First-principles data

Formula & Case & Functional & Remark & Quadrupole coupling C_Q of ¹¹⁵In [MHz] \\
\hline
amorphous InGaZnO4 (cooled at 3 K/ps) & In atom (bonded to 5 O at 2.07 to 2.21 Å), defect-free, quenched sample 5 & r²SCAN with semicore states & such values missed their lab check, which had only other elements; a learned potential made the glass & 300 \\
amorphous phase of In-Ga-Zn-O with 3:1:1 cation stoichiometry & In atom (bonded to 5 O; 3.66 Å from the defect) at an O vacancy holding one H (charge +1; as H on metal; the missing O was bonded to 2 In and 1 Zn; nearest metals In at 1.9 Å, In at 2.2 Å, Zn at 3.0 Å, Ga at 3.2 Å and In at 3.7 Å) & LAK on r²SCAN geometries & such values missed their lab check, which had only other elements; a learned potential made the glass; includes a lasting rearrangement of the glass & -265 \\